First-principles data

HSe<sub>2</sub>Ta (R3m, rhombohedral) by r²SCAN+D3(BJ) => average volume per atom 16.8 Å^3/atom
Ba<sub>2</sub>Ni<sub>3</sub>S<sub>5</sub> (Cmmm, orthorhombic) by DFT (r2SCAN) => average volume per atom 23.5 Å^3/atom